With optB86b-vdW, we obtain for rhombohedral Nb4C2SeCl2 (No. 160) a volumetric mass density of 6.37 g cm⁻³, a decomposition energy (negative if stable) of 23 meV/atom and a DOS at the Fermi level of 0.35 per eV per atom.
Calculations on monoclinic FeNiB (No. 5) with DFT-r2SCAN yield a volumetric mass density of 7.82 g cm⁻³, a decomposition energy (negative if stable) of 43 meV/atom, an atomisation energy per atom of 5.39 eV atom⁻¹ and a DOS at the Fermi level of 0.54 per eV per atom.
Calculations on tetragonal Mn2Al3Si (No. 99) with DFT-r2SCAN yield a volumetric mass density of 4.69 g cm⁻³, a decomposition energy (negative if stable) of 72 meV/atom, an atomisation energy per atom of 3.87 eV atom⁻¹ and a DOS at the Fermi level of 0.22 per eV per atom.
With DFT-r2SCAN, we obtain for BaGeC2 (Cmcm) a volumetric mass density of 4.66 g cm⁻³, a decomposition energy (negative if stable) of -26 meV/atom, an atomisation energy per atom of 5.68 eV atom⁻¹ and a DOS at the Fermi level of 0.27 per eV per atom.